Q: What does DFT (PBEsol) give for anatase TiO2:Pb,H (1 Pb replacing Ti, 2 interstitial H, 8-formula-unit cell) (lowest in energy of the arrangements tried, cell shape and volume relaxed, space group P2, parent anatase cell axes with a ≤ b) (remark: the same calculation in PBEsol on the r2SCAN+rVV10 structure missed its lab check)?
A: The optical permittivity along a is 6.24, the optical permittivity along b is 6.24 and the optical permittivity along c is 5.94.

Task: estimate the r²SCAN+rVV10 result for a loss peak (mostly the Ge-H stretch of GeH bonded to three Si) in the infrared difference spectrum (after less before, reacting groups only, field normal to the surface, 20 cm-1 line width) of the step H* + H* → H2(g) (at neighbouring atoms of two dimers in one row (Si-H and Ge-H)) on otherwise clean Si(001)-(2×1) surface (2.4 nm² per periodic cell) (remark: not checked against measurements; this method's intensities are noisy on Si and Ge, and weak ones by twofold or more; the product may have lower forms).
Answer: infrared intensity lost (per cell, as that of one line of the same height) 23 km/mol